Computed values

According to PBEsol, In replacing Sn ($\mathrm{In_{Sn}}$) in lead tin tetrafluoride (PbSnF$_4$) in C222$_1$ (sublattice concentration 1/4) has a unit cell dimension a of 7.173 Å, a unit cell dimension b of 7.281 Å, a cell length c of 7.985 Å, an average nearest-neighbor distance at the 4-coordinate dopant site of 2.176 Å and a relative variation of the volume per atom of -0.972 %.